Simulation summary

According to PBEsol, Ca1 Cd2 Pt4 Y3 in C2, No. 5 has a density of states within about 0.2 eV of the Fermi level of 0.540 states/eV per atom.
According to HSE06, C1 N1 Ta1 Ti1 in Imm2, No. 44 has a density of states within about 0.2 eV of the Fermi level of 0.304 states/eV per atom and a mean Fermi velocity of 2.777 10⁵ m/s.
According to r²SCAN, Au1 In1 Ni1 Pd1 in Pmmm, No. 47 (-3% equibiaxial strain in (001), other strain components zero) has a density of states within about 0.2 eV of the Fermi level of 0.252 states/eV per atom, an energy relative to the unstrained cell of 34.22 meV/atom and a mean in-plane stress, positive in tension of -12.80 GPa.
At the MS1 level, Ca1 Cu1 F6 in R$\bar{3}$, No. 148 (remark: doubtful: the average over energy may be far from the value at the Fermi level itself, and can even change the other way) shows a density of states within about 0.2 eV of the Fermi level of 0.643 states/eV per atom.
At the LDA level, Hf2 S1 Se5 Ti1 in Cm, No. 8 (pressure: 3 GPa) shows a density of states within about 0.2 eV of the Fermi level of 0.185 states/eV per atom.
At the HSE06 level, Au1 Ti1 V2 in F$\bar{4}$3m, No. 216 shows a density of states within about 0.2 eV of the Fermi level of 0.959 states/eV per atom and a mean Fermi velocity of 2.762 10⁵ m/s.
According to HSE06, ordered Hf$_{0.5}$Ti$_{0.5}$Te$_3$ in Pm, No. 6 has a density of states within about 0.2 eV of the Fermi level of 0.251 states/eV per atom.
According to TM, C2 Mo2 Nb1 Ti1 in Pm, No. 6 has a density of states within about 0.2 eV of the Fermi level of 0.417 states/eV per atom.
At the HSE06 level, Al1 Hf1 Nb2 in P4/mmm, No. 123 (in the TaNb$_2$Al lattice) shows a density of states within about 0.2 eV of the Fermi level of 0.660 states/eV per atom and a mean Fermi velocity of 3.824 10⁵ m/s.
At the OFR2 level, PdNiSi4 in R-3m shows a density of states within about 0.2 eV of the Fermi level of 0.329 states/eV per atom.
At the HISS level, Cu1 Pd1 Sc1 Y1 in F$\bar{4}$3m, No. 216 shows a density of states within about 0.2 eV of the Fermi level of 0.553 states/eV per atom, a mean Fermi velocity of 6.649 10⁵ m/s, a shear modulus (Hill average) of 26.37 GPa, a Young's modulus (Hill average) of 72.14 GPa, an elastic constant C11 of 141.5 GPa and an elastic constant C12 of 65.61 GPa.
According to rev-vdW-DF2, Ag3 Cu1 Pd2 Sn2 in Amm2, No. 38 has a density of states within about 0.2 eV of the Fermi level of 0.359 states/eV per atom.
At the N12-SX level, Hf1 Rh2 Sc2 in P$\bar{3}$m1, No. 164 shows a density of states within about 0.2 eV of the Fermi level of 0.487 states/eV per atom.
According to HSE06, Al3 Pt1 in Pmmn, No. 59 has a density of states within about 0.2 eV of the Fermi level of 0.326 states/eV per atom.
At the PBEsol level, Zr4AsC2S in P-6m2 (on the lattice of Zr4AsN2S) shows a density of states within about 0.2 eV of the Fermi level of 0.403 states/eV per atom.
According to HISS, Pd2 Ti1 Zn1 in P4/mmm, No. 123 has a density of states within about 0.2 eV of the Fermi level of 0.537 states/eV per atom and a mean Fermi velocity of 4.616 10⁵ m/s.
According to SCAN+rVV10, MgZr in P4/nmm has a density of states within about 0.2 eV of the Fermi level of 0.601 states/eV per atom and a mean Fermi velocity of 4.450 10⁵ m/s.
At the WC level, Ag1 Rh1 Ru1 Zr1 in F$\bar{4}$3m, No. 216 (in the MgZrRuRh lattice) shows a density of states within about 0.2 eV of the Fermi level of 1.123 states/eV per atom and a mean Fermi velocity of 2.504 10⁵ m/s.
According to AM05, Al1 La1 Zn1 in C2/m, No. 12 (in the LaNiAl lattice) (remark: doubtful: a control may not isolate what it is meant to, or may not be quite as described) has a density of states within about 0.2 eV of the Fermi level of 0.414 states/eV per atom.
According to rSCAN, diniobium carbide (Nb$_2$C) in P$\bar{3}$m1, No. 164 has a density of states within about 0.2 eV of the Fermi level of 0.347 states/eV per atom and a mean Fermi velocity of 3.280 10⁵ m/s.
According to HISS, ZrNi2Sn in Fm-3m has a density of states within about 0.2 eV of the Fermi level of 0.325 states/eV per atom and a mean Fermi velocity of 5.610 10⁵ m/s.
At the AM05 level, In1 Li6 Sn1 in P$\bar{6}$m2, No. 187 (in the Mg$_6$InSn lattice) shows a density of states within about 0.2 eV of the Fermi level of 0.460 states/eV per atom.
At the WC level, Al2 La1 Ru2 in I4/mmm, No. 139 (in the LaRu$_2$Ga$_2$ lattice) shows a density of states within about 0.2 eV of the Fermi level of 0.577 states/eV per atom.
According to PBEsol, HfPd2Al in P63/mmc has a density of states within about 0.2 eV of the Fermi level of 0.553 states/eV per atom, a shear modulus (Hill average) of 60.07 GPa, a Young's modulus (Hill average) of 161.1 GPa, an elastic constant C11 of 257.7 GPa, an elastic constant C12 of 133.4 GPa and an elastic constant C13 of 113.8 GPa.